Calculated properties

With WC, we obtain for Cd substituting for Ni in NiCr2S4 (space group I41/amd) (1 in 4) (remark: doubtful) a density of electronic states g(E) within roughly 0.4 eV on either side of the Fermi level of 0.427 states/eV per atom, a spin polarization P close to the Fermi level of 65.22 %, a M_tot per cell of 18.27 μ_B and a largest atomic spin magnetic moment of 2.554 μ_B. With r2SCAN+SOC, we obtain for a B-for-C substitution (B(C)) (next to 3 Si and 1 Ti) in Ti2NbSiC4 (space group P3m1, #156) (1 in every 16 substituted) a density of electronic states g(E) within roughly 0.4 eV on either side of the Fermi level of 0.308 states/eV per atom.